| compound | space group | theory | remark | result |
|---|---|---|---|---|
| FeAu₂ScO₆ | C2/c, #15 | r²SCAN+U | - | energy separation to the next valence band of the same spin 0.00 eV |
| Mg₂CuGa₂ | C2/m, #12 | r2SCAN | - | worst-axis resistivity scaling figure of merit ρ0 × λ 14.0 ×10⁻¹⁶ Ω m² |
| CaCuGe₂O₆ | C2/c, #15 | r²SCAN+U | - | paramagnetic Curie–Weiss temperature 1.8 K |
| MgMn₃Pt₁₂ | P4/mmm, #123 | r²SCAN + SOC | - | magnetocrystalline anisotropy constant -0.52 MJ/m³; MAE -0.26 meV per magnetic atom; magnetic polarization J (spin only) 0.68 T |
| Y₂CuO₄ | I4/mmm, #139 | r2SCAN | - | E_hull 31 meV atom⁻¹; atomisation energy per atom 6.31 eV per atom; density ρ 5.90 g/cc |
| K₂Ag₄Se₃ | C2/m, #12 | r2SCAN | - | G-modulus 12.8 GPa; modulus of elasticity in tension 33.9 GPa; Poisson's ratio 0.33; density ρ 5.49 g/cc; modulus of hydrostatic compression 32.3 GPa; universal anisotropy index (5G_V/GR + KV/KR − 6) 0.39 |
| AlCr₂Se₄ | Fd-3m, #227 | r2SCAN | - | volume magnetization μ0M 0.54 T; spin polarization of the density of states at the Fermi level 92 % |
| NaCu₃O₂ | Ibam, #72 | r2SCAN | - | formation energy per atom -0.8 eV per atom |
| Zr₂GaN | R3m, #160 | r2SCAN | - | real dielectric function ε1(633 nm) 4.1; imaginary part of the dielectric constant at a wavelength of 633 nm 20 |
| BaPd₃Ag₂ | P6/mmm, #191 | r2SCAN | - | imaginary dielectric function ε2 (interband only) at 3 eV 10; imaginary dielectric function ε2 (interband only) at 5 eV 4.9 |
| La₅Au₄Ga | P4/mmm, #123 | r2SCAN | - | calculated energy gap 0.0 eV |
| C20H12CuN2O4 | C2/c | r²SCAN+rVV10 shifted to the HSE06 gap | - | direct absorption onset at α = 1 μm⁻¹ 3.44 eV; calculated optical absorption onset relative to Eg 0.00 eV; direct absorption onset at α = 10 μm⁻¹ 4.39 eV; α_direct at λ = 589 nm 0.00 per μm; photovoltaic efficiency limit of a 0.5 μm film from direct optical transitions 1.0 % |
| ZnF₃ | R-3c, #167 | r2SCAN | - | bulk modulus 33 GPa |
| SmFeGe2O7 | P21/c | HSE06 | 4f moments left out | magnitude of the largest Fe magnetic moment within atomic spheres 3.95 Bohr magnetons; magnitude of the largest O magnetic moment within atomic spheres 0.13 Bohr magnetons |
| Ga | Cmce, #64 | r2SCAN | - | free-carrier plasma frequency 5.34 eV; Fermi velocity vF (rms) 11.3 ×10⁵ m/s; ρ·λ 21.8 ×10⁻¹⁶ Ω m²; ħω_p,min 2.71 eV; largest principal value of ωp 7.49 eV; resistivity × MFP along the best axis 11.9 ×10⁻¹⁶ Ω m² |
| Li₂CaHfCl₈ | P-1, #2 | r²SCAN+rVV10 | - | avg. Bader vol. (Li) 3.7 Å^3; avg. Bader vol. (Ca) 13.4 Å^3; avg. Bader vol. (Hf) 11.4 Å^3; avg. Bader vol. (Cl) 33.0 Å^3 |
| La2Ni3CuP4 | P-4m2 | r2SCAN | - | bare intraband plasma frequency ħω_p 3.30 eV; smallest eigenvalue of the unscreened plasma frequency tensor 2.61 eV; lowest bulk plasmon energy 16.38 eV; solar absorptance at zero transmittance 49 %; daylight transmission at 10 nm thickness 30 %; spectral width of the hyperbolic regime 0.00 eV |
| Ho₂Cu₂In | P4/mbm, #127 | r2SCAN | - | formation energy per atom -0.5 eV per atom |
| Y₅GaS₉ | P-1, #2 | r²SCAN+rVV10 | - | occupation n_4d per Y atom 1.7; occupation n_4s per Ga atom 0.9; mean energy of the filled gallium 4s states measured from the valence band edge -7.08 eV; occupation n_4p per Ga atom 1.6; occupation n_3p per S atom 4.7; mean energy of the filled sulfur 3p states measured from the valence band edge -1.76 eV |
| Rh9PdPt2 | P4/mmm | r2SCAN | - | shortest Rh–Rh distance 2.70 angstrom; nearest-neighbour Rh–Pd distance 2.71 angstrom; nearest-neighbour Rh–Pt distance 2.71 angstrom |
| Sr₂Ni₃PtGe₄ | P-4m2, #115 | r2SCAN | - | formation energy per atom -0.6 eV per atom |
| LiPrHf₂N₄ | Cmcm, #63 | HSE06 | 4f levels left out | calculated Eg (direct) 1.12 eV; calculated SOC-corrected band gap 0.79 eV; calculated lowest direct bandgap including spin-orbit interaction 1.11 eV |
| Sc₄NiRh₂Ga | R-3m, #166 | r2SCAN | - | occupation n_4s per Ga atom 1.3; DOS-weighted average of E − EF over occupied Ga 4s states -6.72 eV; occupation n_4p per Ga atom 2.7; DOS-weighted average of E − EF over occupied Ga 4p states -2.52 eV |
| BaCu₂Zn | Pmmn, #59 | r2SCAN | - | free-carrier plasma frequency 4.34 eV; Fermi velocity vF (rms) 5.37 ×10⁵ m/s; ρ·λ 15.8 ×10⁻¹⁶ Ω m²; ħω_p,min 1.94 eV; largest principal value of ωp 5.16 eV; resistivity × MFP along the best axis 11.5 ×10⁻¹⁶ Ω m² |
| CsMgAsO₄ | R-3, #148 | r²SCAN shifted to the HSE06 gap | - | ordinary index no at 589 nm (E ⊥ c) 1.67; index of refraction along c at a wavelength of 589 nm 1.66 |
| Ca₂PbOsO₆ | R3, #146 | r2SCAN | - | calculated energy gap 0.0 eV |
| PbPu(AsO₄)₂ | C2/m, #12 | r2SCAN | - | net spin moment 0.3 μB/atom |
| NaFeMo₂O₈ | C2/c, #15 | r²SCAN+U shifted to the HSE06 gap | - | direct absorption onset at α = 1 μm⁻¹ 3.82 eV; calculated optical absorption onset relative to Eg 0.05 eV; direct absorption onset at α = 10 μm⁻¹ 4.38 eV; α_direct at λ = 589 nm 0.00 per μm; photovoltaic efficiency limit of a 0.5 μm film from direct optical transitions 0.2 % |
| C₂₀H₁₂N₆O₂ | P2₁/c, #14 | r2SCAN | - | r2SCAN gap without SOC 2.47 eV |
| TaFeIrAl | F-43m | r2SCAN | - | avg. Bader vol. (Ta) 12.9 Å^3; avg. Bader vol. (Fe) 13.5 Å^3; avg. Bader vol. (Ir) 24.8 Å^3; avg. Bader vol. (Al) 5.9 Å^3 |
| Tl₃Bi₂Cl₆F₃ | P321, #150 | r²SCAN+rVV10 | - | E_hull 80 meV atom⁻¹; atomisation energy per atom 3.21 eV per atom; density ρ 5.91 g/cc; heat of formation with spin-orbit effects included -1.478 eV per atom |
| Hf₂Rh₂Ag | P4/mbm, #127 | r2SCAN | - | L* 74; CIELAB a* 0.00; b* (CIELAB color) 5; C*ab 5 |